Simulation summary

compound	symmetry	system	functional	remark	result
the product complex of the gas-phase ligand exchange NbCl5 + Al(C2H5)3 → Nb(C2H5)Cl4 + Al(C2H5)2Cl	-	singlet	PBE0-D3(BJ)//ωB97X-D3(BJ)	not checked against measurements	ΔH_298 with respect to the isolated reactants -137.6 kJ mol⁻¹
short-circuited WSi$_{2}$(001)/Hf$_{0.5}$Zr$_{0.5}$O$_{2}$(001)/WSi$_{2}$(001) capacitor with a ferroelectric Pca2_1 film and Si-terminated electrodes	-	8 cation planes thick, ordered alloy, tetragonal WSi2 strained to fit the film, abrupt single-domain model, polarization counted from cubic fluorite	r2SCAN+rVV10	not checked against measurements	zero-field out-of-plane polarisation of the structure at the film centre, referenced to the cubic fluorite phase 62.8 μC cm⁻²; dielectric displacement at the film centre 64.4 μC cm⁻²; strain normal to the interface at the film's mid-thickness, taking bulk with the same in-plane lattice as zero -0.4 %; mean bulk cation–anion polar displacement along the out-of-plane direction 0.29 Å
Ti-doped polar orthorhombic ZrO$_{2}$ (Pca2₁) with Ti on 6.25% of cation sites	-	(111) film at +1% biaxial strain, one quasi-random Zr30Ti2O64 cell, uniform polarization reversal with the polar and spacer layers swapping roles	r²SCAN	the same calculation in r2SCAN+rVV10 missed its lab check; real films switch at far lower fields	intrinsic coercive field from max. dE/dP along the path, forward switching 7.9 MV/cm; E$_{c}$ (intrinsic, max. path slope, backward) 8.0 MV/cm
Pca2₁ ZrO$_{2}$ with 6.25% Gd on cation sites, compensated by vacancies on 1.56% of O sites	-	stress-free, one quasi-random Zr30Gd2O63 cell, uniform polarization reversal with oxygen crossing the cation planes, through Pbcm	PBEsol	the same calculation in r2SCAN+rVV10 missed its lab check; real films switch at far lower fields	intrinsic coercive field from max. dE/dP along the path, forward switching 16.0 MV/cm; E$_{c}$ (intrinsic, max. path slope, backward) 14.6 MV/cm
dissociation of adsorbed TaH into adsorbed Ta and H on Si-terminated TaSi$_{2}$(10-12)	-	-	rev-vdW-DF2	this method puts whole depositions too far uphill; the surface itself rearranges	surface reaction energy ΔE, each adsorbate in its own cell 0.24 eV
H interstitial in an amorphous In-Zn mixed oxide (In:Zn = 1:5 by moles of metal)	-	150-atom sample no. 3, Fermi level at the conduction band minimum, against ½H2	HISS	a learned potential made the glass; not checked against measurements	site-minimum formation energy, charge +1 -0.86 eV; energy of formation at the most favourable site (charge -1, only the hydride included at -1) -0.33 eV
SiH3(NiPr2) adsorbed on bare Ru(0001)	-	coverage 0.99 per nm², intact	rev-vdW-DF2	the same calculation in r2SCAN+rVV10 missed its lab check; at best metastable, as a reacted form is lower in r2SCAN+rVV10	ΔE$_{ads}$ (negative means binding) -0.85 eV
otherwise Cl-terminated Si(001)-(2×1)	-	reaction Br* + H* → HBr(g) (recombinative desorption) at the two atoms of one dimer (Si-Br and Si-H), 2.36 nm² cell	transition-state theory on HSE06-D3(BJ)//r2SCAN+rVV10	r2SCAN+rVV10 missed its lab check on barriers; the products lie above the transition state; the saddle may be that of another motion	log₁₀[k(400 °C)/s⁻¹] for the barrier-crossing step -4.8; log₁₀[k(600 °C)/s⁻¹] for the barrier-crossing step -0.5; log₁₀[k(800 °C)/s⁻¹] for the barrier-crossing step 2.2; log₁₀[k(1000 °C)/s⁻¹] for the barrier-crossing step 4.1
gas-phase ion-pair formation e⁻ + WOCl4(OMe2) → WCl4(OMe2)⁺ + O⁻ + e⁻	-	-	PBE0-D3(BJ)//ωB97X-D3(BJ)	not checked against measurements	0 K thermochemical threshold energy 11.83 eV
amorphous SiO$_{2}$ surface bearing 4.1 OH groups per nm²	-	reaction O-H* + SiMe3Cl → O-SiMe2Cl* + CH4 (first ligand exchange), 1.45 nm² cell	transition-state theory on ωB97M-V//r2SCAN+rVV10 with a CCSD(T) cluster correction	r2SCAN+rVV10 missed its lab check on barriers; one patch of a glass that a learned potential made	log10 r (r in s⁻¹ per free site), from the gas phase at 1 Torr and 100 °C -17.8; log10 r (r in s⁻¹ per free site), from the gas phase at 1 Torr and 200 °C -14.0; log10 r (r in s⁻¹ per free site), from the gas phase at 1 Torr and 300 °C -11.5; log10 r (r in s⁻¹ per free site), from the gas phase at 1 Torr and 400 °C -9.7; base-10 logarithm of the rate constant (s⁻¹) at 100 °C, with the adsorbed state as the initial state -17.3; base-10 logarithm of the rate constant (s⁻¹) at 200 °C, with the adsorbed state as the initial state -11.2
low-density amorphous InGaZnO$_{4}$ (4.75 g/cm³)	-	O atom (bonded to 2 Ga and 1 Zn at 1.89 to 1.98 Å), defect-free, quenched sample 2	r2SCAN with semicore states	such values missed their lab check; a learned potential made the glass	NQCC C_Q for ¹⁷O -4.44 MHz
amorphous Al2O3 with 7.2 OH per nm²	-	C atom (bonded to 3 H and C) of intact adsorbed BuNH2, coverage 0.90 per nm²	r2SCAN+rVV10	one small patch, and a learned potential made the glass; the surface is metastable, as it has a lower form	interatomic distance between bonded C and H atoms 1.09 Å; C-C bond distance 1.52 Å; height above the topmost non-hydrogen atom of the adsorbate-free surface 0.6 Å
Si$_{2}$N$_{2}$O	Cmc2$_{1}$, no. 36	$\mathrm{V_{Si}}$, charge -4	r²SCAN	-	QTAIM charge of a single Si atom 0.5 Å away from the defect centre 3.13 e; QTAIM charge of a single N atom 1.2 Å away from the defect centre -2.23 e; QTAIM charge of a single O atom 1.9 Å away from the defect centre -1.62 e; QTAIM charge of a single N atom 1.9 Å away from the defect centre -2.30 e; QTAIM charge of a single O atom 2.1 Å away from the defect centre -1.64 e; QTAIM charge of a single N atom 2.7 Å away from the defect centre -2.22 e
amorphous SiO$_{2}$ with one OH group per six Si atoms (Si$_{36}$O$_{75}$H$_{6}$ model)	-	one Ar atom, at one cell's bottleneck, in a ring of 11 Si and 11 O atoms, centred 1.51 Å from the nearest atom of the undisturbed glass, closest contact Ar to H 2.49 Å	rev-vdW-DF2 on r2SCAN+rVV10 geometries	not checked against measurements; the glass is a bond-switching model	percolation barrier for permeation through the glass, measured from the free gas 1.43 eV; E$_{TS}$ − E$_{min}$ for diffusion (TS: highest point of the easiest path through the glass, min: lowest-energy site) 1.62 eV
beta-Si3N4	P63/m	B on Si's site next to interstitial H, charge -1, spin 1/2, about C1 symmetry, nucleus: H with 3 N at 2.35 to 2.50 Å and 2 Si at 2.57 to 2.63 Å, part of the defect and with the most spin	HSE06	this charge is never the stable one	¹H principal hyperfine coupling constant (smallest in magnitude) 1353 MHz; ¹H principal hyperfine coupling constant (intermediate in magnitude) 1355 MHz; strongest principal component of the ¹H hyperfine interaction 1358 MHz
amorphous In-Ga-Zn-O (In:Ga:Zn = 4:1:1)	-	O atom (bonded to 2 In and 1 Ga; 2.68 Å from the defect) at an O vacancy holding two H (charge +2; as one H on metal and a hydroxyl; the missing O was bonded to 3 In and 1 Ga; nearest metals In at 2.2 Å, In at 2.2 Å, In at 2.3 Å, Ga at 2.4 Å and In at 3.1 Å)	r²SCAN	such values missed their lab check; a learned potential made the glass	NQCC C_Q for ¹⁷O 5.31 MHz; EFG tensor asymmetry 0.59